First-principles data

According to an optimally tuned hybrid (PBE-based, with a spin-orbit correction), La<sub>3</sub>InO<sub>6</sub> (#36) has a calculated excess of the least direct gap over the band gap, by the optimally tuned hybrid of 0.17 eV.
At the r2SCAN level, Cu<sub>3</sub>As (copper(I) arsenide) (#63) shows a magnetic moment of 0.00 μB/atom.
According to r2SCAN, ordered Sn<sub>0.1</sub>Ge<sub>0.1</sub>Si<sub>0.8</sub> (#8) has a density of 3.20 g/cm³, an energy above competing phases of 50 meV/atom and a cohesive energy of 4.40 eV/atom.
According to r2SCAN+U, Y6V5SiO24 (I-4m2) has a shear modulus of 52 GPa and a Young's modulus of 138 GPa.
At the RPBE level, the ZrMoSe(001) surface (#129) (slab: large) shows an adsorption energy of H by RPBE of 0.88 eV, an adsorption energy of S by RPBE of 1.75 eV and an adsorption energy of H less that of S by RPBE of -0.87 eV.
According to r2SCAN+rVV10, GeSi8C9 (P63cm) has a bulk modulus of 226 GPa.
At the r2SCAN+rVV10 level, Ba2Sn2Bi (Cmmm) shows an energy of the cheapest swap of two unlike atoms of 0.67 eV.
At the HSE06 level, V<sub>3</sub>(PO<sub>4</sub>)<sub>2</sub> (vanadium(II) phosphate) (#14) shows a formation energy of -2.48 eV/atom.
According to r2SCAN+rVV10, the La<sub>2</sub>Rh<sub>4</sub>Pb<sub>3</sub>(110) surface (#64) has a surface energy of 1.08 J/m2.
At the r2SCAN level, Fe<sub>3</sub>Ru<sub>2</sub>Si<sub>3</sub> (#193) shows a largest atomic moment of 2.50 μB, a magnetisation of 0.00 T, a size of the spin polarisation at Fermi level of 0.00 % and a lead of parallel spins over the best other order of -35.4 meV per magnetic atom.
At the LDA level, Zr<sub>2</sub>IrAu<sub>2</sub>Zn (#38) shows a magnetic moment of 0.00 μB/atom.
At the r2SCAN+rVV10 level, Cu<sub>29</sub>Se<sub>4</sub> (#99) shows a formation energy of -0.02 eV/atom.